DFT results

IrCo [P63/mmc], +3.6% biaxial strain in the (0001) plane by DFT (LDA) (remark: not the ground state) → mean density of states in a window of roughly ±0.2 eV centred on EF 1.553 states/eV per atom, mean carrier speed at the Fermi energy 2.907 10⁵ m/s, degree of spin polarisation around EF -10.53 %, largest on-site spin moment 1.452 μB
ordered Ge0.5Si1.5C3 [Cm], -1.2% biaxial strain in the (010) plane by PBE+D3 → mean density of states in a window of roughly ±0.2 eV centred on EF 0.078 states/eV per atom
TiSi [Cmmm], +1.5% biaxial strain in the (010) plane by DFT-PBEsol → mean density of states in a window of roughly ±0.2 eV centred on EF 0.520 states/eV per atom, strain energy Es 3.551 meV/atom, average in-plane stress (tensile positive) 2.582 GPa
C1 Ge3 Ti4 [P-43m] by DFT-PBEsol → mean density of states in a window of roughly ±0.2 eV centred on EF 0.811 states/eV per atom
Ag1 Ir1 [Cmmm], on the lattice of IrCu by WC → mean density of states in a window of roughly ±0.2 eV centred on EF 0.948 states/eV per atom, mean carrier speed at the Fermi energy 4.588 10⁵ m/s
Ir1 Pd1 Pt2 Si4 [Pm], +1.5% uniaxial strain along [001] by DFT-PBE → mean density of states in a window of roughly ±0.2 eV centred on EF 0.256 states/eV per atom, strain energy Es 2.099 meV/atom, uniaxial normal stress (compression negative) 2.820 GPa
Hg4 Sb1 [R-3m], at 1.5 GPa by DFT-PBEsol → mean density of states in a window of roughly ±0.2 eV centred on EF 0.369 states/eV per atom
Co1 Hf1 Ir2 Si4 [Pm] by DFT-PBEsol → mean density of states in a window of roughly ±0.2 eV centred on EF 0.366 states/eV per atom